DFT results

Q: What does rev-vdW-DF2//r2SCAN+rVV10 give for butylphosphonic acid adsorbed on disordered RuO2 layer on Ru(0001), with 3.8 OH per nm² (a model of ruthenium's native oxide) (1.57 nm² supercell) (remark: not checked against measurements; a lower, reacted state exists; its electronic state is in doubt; one patch of a glass that a learned potential made)?
A: The molecular adsorption energy (negative if bound) is -1.76 eV.

Q: What does RPBE//rev-vdW-DF2 give for CH3NCH2(ads) → CH3NCH(ads) + H(ads) on Si-terminated Mo3Si(110) (remark: not checked against measurements)?
A: The energy change of the surface reaction, each species adsorbed on its own is 0.46 eV.

Q: What does DD-r2SCAN give for F on C's site in C (Fd-3m) (net spin 2 μB at charge -1 and 1 μB at charge -2) (remark: such barriers missed their lab check, and real ones can be far lower)?
A: The Marcus barrier for electron capture in charge state -1 is 0.04 eV.

Q: What does B2GP-PLYP-D3(BJ)//ωB97X-D3(BJ) give for gaseous NiCp⁻ (triplet, anion of: (cyclopentadienyl)nickel) (remark: the singlet is spin-contaminated, so the true gap is probably about twice this; a ground state's spin is unsure)?
A: The singlet energy relative to the triplet (without ZPE) is 0.12 eV.

Q: What does ωB97X-D3(BJ) give for gaseous SiMe3(O2CH) (name: (formato)trimethylsilane)?
A: The ZPE is 3.704 eV.

Task: estimate the HSE06 on r2SCAN geometries result for an O atom (of a hydroxyl; neighbours Ga at 1.92 Å (which has 5 O), In at 2.21 Å (6 O), In at 2.52 Å (6 O); H at 0.969 Å; 0.97 Å from the defect) at interstitial H (charge +1; as a hydroxyl; nearest metals Ga at 2.4 Å, In at 2.6 Å, Ga at 2.9 Å, In at 3.0 Å and In at 3.2 Å) in amorphous oxide of In and Ga in the atomic ratio 1:1 (remark: such values missed their lab check; a learned potential made the glass).
Answer: ¹⁷O quadrupole coupling constant (C_Q) -6.64 MHz and quadrupole asymmetry parameter η 0.43

Task: estimate the RPBE on r2SCAN+rVV10 geometries result for single Al atom on freestanding graphene with a divacancy reconstructed into three pentagons and three heptagons (remark: the same calculation in r2SCAN+rVV10 missed its lab check).
Answer: binding energy at the most stable site, relative to the free atom (positive = bound) 2.07 eV, ETS (through-sheet penetration, free atom = 0) 2.38 eV, most favourable site energy, adatom on the perfect sheet taken as zero -1.42 eV and relative energy of the pass-through transition state (zero: adatom on pristine sheet) 3.03 eV

Q: What does r2SCAN give for Mo_i in AlN (in the most stable geometry along its diffusion pathway) (remark: not checked against measurements)?
A: The relaxation volume in charge state +2 with the Fermi level at the valence band maximum is 16.0 Å³ and the relaxation volume of the defect with charge +2, electron chemical potential at the CBM is 29.5 Å³.